Calculated properties

Calculations on Cs2AgAsI6 (space group Fm-3m) with r2SCAN+rVV10 yield a calculated min. direct gap of 1.33 eV and a calculated band-gap energy (incl. SOC) of 0.36 eV.